{"formula": "ZnN4H8Br2", "sg": "C2/m", "case": "N-site Si, 1-in-8 replacement", "xc": "DFT (PBEsol)", "net spin moment of the cell [μB]": 1, "largest spin moment on one atom [μB]": 0.202}